Calculated properties

PET-MAD-S 1.6 (machine-learned potential) gives the (10-10) surface plane of InGaS₃ in No. 155 (7.4 Å film) a surface energy of 0.0 J/m2.
DFT (LDA) predicts that an ultrathin sheet of SnSO₄ in No. 62 (1 layer) has an electron affinity of 4.1 eV.
AM05 predicts that a (110)-cut slab of TiFe (about 12 Å thick, with Ru for the outermost Fe) has a calculated band gap of 0.0 eV.
PBE+D3(BJ) gives an ultrathin sheet of SnMoS₂Se₂ in No. 6 (2 layers) an electronic DOS in a window of about ±0.2 eV centered on the Fermi energy of 0.348 states/eV per atom.
PW91 gives HfZrN₂ in No. 12 (remark: doubtful: it includes the strain energy of another functional's geometry) a formation energy from the elements of -2.0 eV atom⁻¹.
DFT-PBEsol gives Sn₂SiGeO₈ in No. 47 a transverse wave speed c_T in a polycrystalline solid of 4.143 km/s and a Debye temperature from elastic wave velocities of 628.2 K.
HSE06+D3(BJ) predicts that the (10-10) surface plane of Na₂MgPb in No. 194 (4.5 Å film) has an electron affinity of 2.4 eV.
DFT-PBE predicts that the (110) surface of MnCoPd2 in Pmmm (8.9 Å film) has a workfunction of 4.7 eV.
EAM (force field) predicts that B2 AlCo in No. 221 has an atomic volume of 13 Å³ per atom.
PET-OMat-S+D3(BJ) (machine-learned potential) gives the (010) surface plane of orthorhombic ZnSb in No. 61 (3.9 Å film) a surface energy of 0.5 J/m2.
rev-vdW-DF2 gives the (100) surface plane of MoPt2-type VNi₂ (5.0 Å film) (remark: doubtful: it includes the strain energy of another functional's geometry) a surface energy of 2.9 J/m2.
DFT-r2SCAN gives Al₆P₂As₃Sb in No. 8 a m_h* (harmonic average over directions) of 0.330 m_0.
DFT-PBE predicts that neutral interstitial Lu (Luᵢ) in LaY₂LuO₆ in No. 156 (30-atom cell, from the pure elements) (remark: doubtful: it includes the strain energy of another functional's geometry) has a defect formation enthalpy ΔH_f of 4.6 eV.
DFT-PBEsol predicts that a neutral Te-on-Sn antisite (Te_Sn) (site 1 of 3) in Sn₄S₅Te₃ in No. 8 (24-atom cell) has an electronic DOS in a window of about ±0.4 eV centered on the Fermi energy of 0.230 states/eV per atom.
DFT-PBEsol gives a neutral vacant Ge site (Va_Ge) in GeTiO₄ in No. 216 (24-atom cell) an average outward relaxation of the first-neighbor shell around the defect of -0.061 angstrom and a largest host-atom relaxation distance of 0.061 angstrom.
DFT-PBEsol gives Sb replacing Sn (Sb_Sn) in γ-SnF₂ (1 in 8) a calculated largest gap near E_F of 2.131 eV and a calculated HOMO-LUMO gap of 0.303 eV.